| Compound | Symmetry | System | Method | Remark | Result |
|---|---|---|---|---|---|
| C40 CrSi2 | P6222 | -2% uniaxial strain along [11-20] | PET-MAD-S 1.6 (machine-learned potential) | - | E(ε) − E(0) 5.588 meV per atom; uniaxial stress σ (positive in tension) -7.823 GPa |
| Hf3Fe | Cmcm | +2% biaxial strain in the (001) plane | CHGNet 0.3.0 (machine-learned potential) | doubtful: it relaxed to a cell whose proportions differ from the given one's by over 8% | E(ε) − E(0) 3.215 meV per atom; average in-plane stress (tensile positive) 1.544 GPa |
| Lu2ZnNi2 | Immm | uniaxial [100] strain of -1.5% | PET-OMat-S (machine-learned potential) | - | E(ε) − E(0) 1.102 meV per atom; uniaxial stress σ (positive in tension) -1.272 GPa |
| SrMgAg2In2 | P-3m1 | (0001) biaxial strain, ε = -0.5% | TM | doubtful | E(ε) − E(0) 0.678 meV per atom |
| PtO2 | Pa-3 | (111) biaxial strain, ε = -1.2% | DFT-r2SCAN | - | E(ε) − E(0) 5.586 meV per atom; average in-plane stress (tensile positive) -7.320 GPa |
| Ag5Pd3Al | Imm2 | (010) plane strained biaxially by +2.4%, remaining dimensions unchanged | CHGNet 0.3.0 (machine-learned potential) | - | E(ε) − E(0) 13.11 meV per atom; average in-plane stress (tensile positive) 4.874 GPa |
| Mg2CdZnO4 | Pm | uniaxial [100] strain of +1.6% | MACE-MPA-0+D3(BJ) (machine-learned potential) | - | E(ε) − E(0) 1.138 meV per atom; uniaxial stress σ (positive in tension) 1.805 GPa |
| orthorhombic tridymite (SiO2) | C2221 | (010) biaxial strain, ε = +0.8% | non-SCC DFTB (tight binding) | - | E(ε) − E(0) 0.145 meV per atom; average in-plane stress (tensile positive) 0.206 GPa |
| TiNi2Pt | P4/mmm | +1.5% biaxial strain in the (001) plane | PET-MAD-S 1.6 (machine-learned potential) | - | E(ε) − E(0) 5.599 meV per atom; average in-plane stress (tensile positive) 4.572 GPa |
| In3AlP2Sb2 | P3m1 | (10-10) biaxial strain, ε = -0.5% | PET-OMAD-S (machine-learned potential) | - | E(ε) − E(0) 0.434 meV per atom; average in-plane stress (tensile positive) -0.475 GPa |
| ZrNbCN | Pmma | (001) biaxial strain, ε = +0.5% | SevenNet-0 (machine-learned potential) | - | E(ε) − E(0) 0.802 meV per atom; average in-plane stress (tensile positive) 2.164 GPa |
| Be2F3I | Cm | uniaxial [010] strain of +1% | PET-OMAD-S+D3(BJ) (machine-learned potential) | - | E(ε) − E(0) 0.566 meV per atom; uniaxial stress σ (positive in tension) 1.003 GPa |
| CaF2-type NiSi2 | - | (001) biaxial strain, ε = +1.5% | GFN1-xTB (tight binding) | - | E(ε) − E(0) -0.103 meV per atom; average in-plane stress (tensile positive) 0.174 GPa |
| C4N5Se3 | P-1 | +1% biaxial strain in the (001) plane | r²SCAN+rVV10 | - | E(ε) − E(0) 0.442 meV per atom; average in-plane stress (tensile positive) 0.473 GPa |
| wurtzite ZnSe | P63mc | uniaxially strained by +3% along [11-20], zero transverse strain | PET-MAD-S 1.6 (machine-learned potential) | - | E(ε) − E(0) 6.058 meV per atom; uniaxial stress σ (positive in tension) 2.820 GPa |
| cubic antiperovskite Ca3SnO | - | uniaxial [111] strain of +1.5% | WC | - | E(ε) − E(0) 1.934 meV per atom; uniaxial stress σ (positive in tension) 1.879 GPa |
| Sn2GePb | P-6m2 | (10-10) biaxial strain, ε = -1.6% | SevenNet-0 (machine-learned potential) | - | E(ε) − E(0) 1.706 meV per atom; average in-plane stress (tensile positive) -0.493 GPa |
| C4H6N4O3Se2 | P-1 | (100) biaxial strain, ε = -2.4% | rVV10 | - | E(ε) − E(0) 1.073 meV per atom; average in-plane stress (tensile positive) -0.647 GPa |
| Si2CGe | Pmc21 | -1.5% biaxial strain in the (100) plane, other dimensions held | CHGNet 0.3.0 (machine-learned potential) | doubtful: it relaxed to a cell whose proportions differ from the given one's by over 8% | E(ε) − E(0) 7.539 meV per atom; average in-plane stress (tensile positive) -5.746 GPa |
| Co3CuAl3 | R3m | +1.5% uniaxial strain along [0001] | PET-OMat-S (machine-learned potential) | - | E(ε) − E(0) 1.865 meV per atom; uniaxial stress σ (positive in tension) 3.169 GPa |
| Ti | R-3m | +0.8% uniaxial strain along [1-100] | MEAM (force field) | - | E(ε) − E(0) 0.433 meV per atom; uniaxial stress σ (positive in tension) 0.985 GPa |
| Cr2Mn | C2/m | +1.5% biaxial strain in the (010) plane | PET-OMat-S (machine-learned potential) | - | E(ε) − E(0) 5.360 meV per atom; average in-plane stress (tensile positive) 4.841 GPa |
| CsAgS3 | C2/c | +2% biaxial strain in the (001) plane, other dimensions held | DFT-r2SCAN | - | E(ε) − E(0) 2.133 meV per atom; average in-plane stress (tensile positive) 0.652 GPa |
| W2SO5 | P4mm | shear strain of +2.4% between the [001] and [110] directions | TM | doubtful: it relaxed to a cell whose proportions differ from the given one's by over 8% | E(ε) − E(0) -0.147 meV per atom; τ 0.106 GPa |
| Pd3Ni3Ag2AuSn6 | R3 | -1% biaxial strain in the (10-10) plane | PET-OMAD-S (machine-learned potential) | - | E(ε) − E(0) 2.166 meV per atom; average in-plane stress (tensile positive) -1.973 GPa |
| Ti5TaSb2 | P-4m2 | uniaxial [001] strain of +1% | MACE-MPA-0 (machine-learned potential) | - | E(ε) − E(0) 1.094 meV per atom; uniaxial stress σ (positive in tension) 1.971 GPa |
| Na2PtC6N6 | P-31m | (0001) biaxial strain, ε = +0.5% | DFT-r2SCAN | - | E(ε) − E(0) -0.023 meV per atom; average in-plane stress (tensile positive) 0.106 GPa |
| Zr2FeIr2CoAl2 | P-4m2 | uniaxial [001] strain of +0.5% | PET-OMat-S (machine-learned potential) | - | E(ε) − E(0) 0.199 meV per atom; uniaxial stress σ (positive in tension) 0.847 GPa |
| Ta5C3P2 | R-3m | uniaxial [0001] strain of +3% | PET-OMat-S (machine-learned potential) | - | E(ε) − E(0) 5.265 meV per atom; uniaxial stress σ (positive in tension) 5.080 GPa |
| Mg4RhPd2Ag | R-3m | (11-20) biaxial strain, ε = -1.5% | SevenNet-0 (machine-learned potential) | - | E(ε) − E(0) 3.242 meV per atom; average in-plane stress (tensile positive) -2.176 GPa |
| CrMoPt2Ni12 | Cmmm | shear strain of +4.5% between the [001] and [010] directions | MACE-MPA-0 (machine-learned potential) | - | E(ε) − E(0) 4.345 meV per atom; τ 2.562 GPa |
| SiSn | P-3m1 | uniaxial [11-20] strain of +1% | CHGNet 0.3.0 (machine-learned potential) | - | E(ε) − E(0) 0.265 meV per atom; uniaxial stress σ (positive in tension) 0.175 GPa |